Task: estimate the LDA result for the (110) Y₄ScCu₅ surface in P4/mmm (film 9.6 angstroms in thickness).
Answer: density of states within about 0.2 eV of the Fermi energy 0.917 states/eV per atom

Q: What does LDA give for V in Im-3m?
A: The density of states within about 0.4 eV of the Fermi energy is 1.597 states/eV per atom.

Task: estimate the PET-OMat-S (machine-learned potential) result for the (100) surface of Cu8In in I4/mmm (7.8 Å film).
Answer: surface formation energy 1.5 J/m2

Task: estimate the PBEsol result for a neutral O vacancy in RuTlTeO6 in P312 (27-atom cell).
Answer: mean radial shift ⟨Δr⟩ of the defect's first neighbours (negative if inward) -0.057 Å and maximum host-atom displacement Δr_max 0.236 Å

Q: What does PBEsol give for the (100) ZrTi₂In₅ surface in I4/mmm (film 6.4 angstroms in thickness)?
A: The density of states within about 0.2 eV of the Fermi energy is 1.051 states/eV per atom.

Task: estimate the HSE06 result for Ta2VO6 in Cm.
Answer: theoretical band gap E_g 0.8 eV

Q: What does HSE06 give for Mg4SiGe in P4/mmm?
A: The theoretical band gap E_g is 0.4 eV.

Task: estimate the HSE06 result for ZrWCoSi₂ in I-4m2.
Answer: density of states within about 0.4 eV of the Fermi energy 0.370 states/eV per atom, electron spin polarization in an energy window around E_F 1.99 % and highest spin moment of any atom 1.902 μB

Task: estimate the PBEsol result for TaNb₂Ge₆ in C222.
Answer: density of states within about 0.4 eV of the Fermi energy 0.342 states/eV per atom, arithmetic mean of the Voigt and Reuss shear moduli 117.8 GPa, VRH Young's modulus 284.3 GPa, Hill-averaged Poisson ratio 0.207, polycrystalline P-wave velocity 5.840 km/s and transverse elastic wave velocity in the polycrystal 3.551 km/s

Q: What does r2SCAN give for the (0001) Pt₃Pd surface in P6₃/mmc (film 7.0 angstroms in thickness)?
A: The workfunction is 5.8 eV.

Q: What does HISS+SOC give for the (001) alpha-ThCl₄ surface (film 12.8 angstroms in thickness)?
A: The electron affinity χ is 3.7 eV.

Task: estimate the r2SCAN+D3(BJ) result for a sheet of InRhF₆ in C2/m (2 layers thick).
Answer: theoretical direct gap E_g,dir 2.237 eV

Task: estimate the r2SCAN result for neutral Hᵢ in ordered Hg₀.₁₂₅Zn₀.₈₇₅S in Cm (32-atom cell, chemical potentials of the pure elements).
Answer: E_form 1.8 eV

Q: What does MS1 give for InSb₂Se₄ in C2/m?
A: The density of states within about 0.4 eV of the Fermi energy is 0.372 states/eV per atom.

Task: estimate the r2SCAN result for the (100) LaScIn surface in P4/nmm (film 9.4 angstroms in thickness) (remark: doubtful: the cells may differ in a second way, such as a distortion that only some of them made, so their differences needn't come from the stated change).
Answer: surface formation energy 1.0 J/m2

Task: estimate the r2SCAN result for Ti_Lu in LuCuO₂ in P6₃/mmc (1 out of 8).
Answer: cell spin magnetic moment 1 μB